Simulation summary

r²SCAN+rVV10 with HSE06 band edges gives C15 ScNi2 (110) on tetragonal Zn3P2 (100) (remark: this method failed a lab check: a barrier's change between two metals on one substrate) an electron barrier of 0.96 eV and a hole barrier of 0.21 eV. r²SCAN+rVV10 with HSE06 band edges predicts that P6422 TaSi2(0001) on P63mc CdSe(10-10) (remark: this method failed a lab check: a barrier's change between two metals on one substrate) has an electron barrier of 0.12 eV and a hole barrier of 1.34 eV. r²SCAN with hybrid band edges predicts that amorphous MgTiO3 on GaN (remark: a learned potential made the glass; this method failed a lab check: barrier for electrons) has an electron barrier of 0.886 eV. r²SCAN+rVV10 predicts that Sc (0001) deposited on CaMoO4 (112) (remark: the interface didn't stay intact) has a spacing of -0.50 Å. r²SCAN+rVV10 gives orthorhombic Ag3Sn (100) covered by tetragonal MnIr (112) a work of separation of 2.78 J/m², a shortest distance across of 2.63 Å and a contact potential of -0.19 eV. r²SCAN+rVV10 with HSE06 band edges predicts that the trigonal Te (10-10)/α-BaCu2S2 (001) heterojunction has a valence offset (film less substrate) of 0.59 eV and a conduction offset (film less substrate) of -1.03 eV. DFT (r2SCAN) gives Nb-doped Ag at 450 K a free energy of segregation to grain boundaries of -0.105 eV, a segregation energy at the deepest site of -0.136 eV and a volume added per dissolved atom of 2.103 Å³. r²SCAN+rVV10 with HSE06 band edges gives tetragonal Mo5Si3 (100) on rhombohedral KNdTe2 (10-14) (remark: this method failed a lab check: a barrier's change between two metals on one substrate; 4f levels left out) an electron barrier of 0.03 eV and a hole barrier of 1.56 eV.